DFT results

Within time-dependent LDA, CaHfRh4Si4 [P4/mmm] is found to have a main EELS peak energy (TDDFT) of 20.5 eV.